Calculated properties

| crystal | case | functional | remark | result |
|---|---|---|---|---|
| GaAs (110)–ErSi interface | - | r2SCAN with HSE06 band edges | this method failed a lab check: a barrier's change between two contacts on one III–V crystal; this method failed a lab check: a barrier's change between two nitrides or other such compounds on Si or Ge; 4f levels left out | Schottky barrier height for electrons 0.55 eV; Schottky barrier height for holes 0.68 eV |
| amorphous Ga0.6Ge0.4O1.7 on GaN | - | dielectric-dependent PBE0 | a learned potential made the glass | calculated Eg of the dielectric 5.678 eV |
| Si (001)–PdSi interface, with Zr segregation | - | r2SCAN with HSE06 band edges | this method failed its lab check | Schottky barrier height for electrons 0.39 eV; Schottky barrier height for holes 0.73 eV |
| rhombohedral BaGeF6 (11-20) on top of trigonal Ge2Sb2Te5 (0001) | - | r2SCAN+rVV10 with HSE06 band edges | - | valence band discontinuity ΔEv (positive if higher in the film) -5.94 eV; conduction band discontinuity ΔEc (positive if higher in the film) 2.28 eV |
| RhO2 on Si(110) | - | r2SCAN with HSE06 band edges | this method failed its lab check | Schottky barrier height for electrons 0.68 eV; Schottky barrier height for holes 0.44 eV |
| P-6m2 InSe(0001) on P4/n SrBr2(100) | - | r2SCAN+rVV10 | - | work of interfacial separation 0.24 J/m^2; shortest interatomic distance across the interface 3.43 Å; dipole-induced potential shift at the interface -0.32 eV |
| In2AsP (110)–HfRh interface | - | r2SCAN | - | interface energy E_int 0.25 J/m^2 |
| cubic Rb2O (100)/cubic GaSb (110) stack | - | r2SCAN+rVV10 | - | work of interfacial separation 0.32 J/m^2; shortest interatomic distance across the interface 3.62 Å; dipole-induced potential shift at the interface -2.51 eV |
| trigonal PtSe2 (0001)/tetragonal InGaAs2 (100) [zincblende (110)] stack | - | r2SCAN+rVV10 | - | shortest interatomic distance across the interface 3.07 Å; dipole-induced potential shift at the interface 0.23 eV |
| junction between β-Ga2O3 and β-Al0.25In0.25Ga1.5O3 on β-Al0.25In0.25Ga1.5O3(−201) | - | a dielectric-dependent hybrid with spin–orbit coupling | - | conduction band discontinuity ΔEc (positive if higher in the second layer) 0.134 eV; calculated band gap Eg of the first layer 4.891 eV; calculated band gap Eg of the second layer 4.949 eV |
| Pt (110)/single-layer WSi2N4 junction | - | r2SCAN+rVV10 with HSE06 band edges | this method failed a lab check: a barrier's change between two contacts, against spectra | Schottky barrier height for electrons 1.048 eV; Schottky barrier height for holes 1.646 eV |
| ZnSe (001)–Na interface | - | r2SCAN with HSE06 band edges | this method failed a lab check: a barrier's change between two contacts on one III–V crystal; this method failed a lab check: a barrier's change between two nitrides or other such compounds on Si or Ge | Schottky barrier height for electrons 0.01 eV; Schottky barrier height for holes 2.28 eV |
| Ni(111) on Ru-ended RuSi(111) (caesium chloride structure) | - | r2SCAN+rVV10 | this method failed its lab check | work of separation (WoS) 3.60 J/m^2; effective work of adhesion min(W_sep, 2γ_metal) 3.60 J/m^2; contact angle (CA) 63 ° |
| NiSi on AlP(001) | - | r2SCAN | - | interface energy E_int 1.46 J/m^2 |
| orthorhombic PtGeSe (010) on top of monoclinic Ga2O3 (100) | - | r2SCAN+rVV10 with HSE06 band edges | - | valence band discontinuity ΔEv (positive if higher in the film) 1.83 eV; conduction band discontinuity ΔEc (positive if higher in the film) -1.44 eV |
| P4/nmm LaOF(001) on Fm-3m Cu(100) | - | r2SCAN+rVV10 | an idealized interface; this method failed its lab check | inverse interface capacitance (electronic and ionic response) 0.8 m²/F; relaxed-ion interfacial contribution to the equivalent oxide thickness 0.3 Å |
| hexagonal Nb2GaC (0001)/wurtz-stannite Cu2MgSiSe4 (110) stack | - | r2SCAN+rVV10 | - | shortest interatomic distance across the interface 2.56 Å; dipole-induced potential shift at the interface 0.52 eV |
| tetragonal Ta2Si (101)/orthorhombic NiFe2O4 (100) [spinel (110)] interface | - | r2SCAN+rVV10 with HSE06 band edges | this method failed a lab check: a barrier's change between two metals on one substrate | Schottky barrier height for electrons 0.75 eV; Schottky barrier height for holes 1.77 eV |
| Re (0001) on a tugarinovite-structured MoO2 (100) substrate | - | r2SCAN+rVV10 | - | work of separation (WoS) 2.11 J/m^2; effective work of adhesion min(W_sep, 2γ_metal) 2.11 J/m^2; contact angle (CA) 110 °; interfacial separation 1.66 Å |
| monoclinic Ga4GeO8 (001) on top of cubic InP (110) | - | r2SCAN+rVV10 with HSE06 band edges | - | valence band discontinuity ΔEv (positive if higher in the film) -2.61 eV; conduction band discontinuity ΔEc (positive if higher in the film) 0.26 eV |
| cubic CoAl2O4 (100) on top of B1 LiF (100) | - | r2SCAN+rVV10 with HSE06 band edges | - | valence band discontinuity ΔEv (positive if higher in the film) 2.03 eV; conduction band discontinuity ΔEc (positive if higher in the film) -4.73 eV |
| hexagonal ScB2 (10-11)/rhombohedral Fe2O3 (0001) stack | - | r2SCAN+rVV10 | this method failed a lab check: work of separation | work of interfacial separation 3.01 J/m^2 |
| La3Nb on amorphous HfO2 | - | r2SCAN with HSE06 band edges | a learned potential made the glass; doubtful | Schottky barrier height for holes 4.642 eV |
| (010)-oriented ScSi contact on (001)-oriented silicon, with gallium substituted for silicon at the interface | 1.69×10¹⁴ per cm² | HSE06 | a lone dopant may differ; an idealized interface; the same calculation in r2SCAN failed its lab check | energy with respect to the main interfacial site when replacing Si in the silicon interior 1.33 eV; energy at the substitutional site in the third Si atomic layer relative to the main interface site 0.14 eV; energy for Si-site substitution in the second atomic layer of Si with respect to the main interfacial site 0.00 eV; site energy when replacing silicon in the interior of ScSi, with the main interface site taken as zero 0.81 eV |